Formula & Space group & Method & V/N [Å3/atom] \\
\hline
Ba2Ti2O5 & P4/mmm & DFT (r2SCAN) & 14 \\
orthorhombic Pd$_{4}$Pt$_{2}$Ge$_{3}$ & Amm2, No. 38 & DFT (PBEsol) & 15 \\